Simulation summary

## tetragonal ordered Hf0.8Zr0.2C (I4/m, no. 87)
r²SCAN results
formation enthalpy: -1.07 eV atom⁻¹